Computed values

Q: What does PW91 give for AgCuIn (I4mm)?
A: The DOS within ~0.2 eV of E_F is 0.249 states/eV per atom and the mean magnitude of the group velocity on the Fermi surface is 11.92 10⁵ m/s.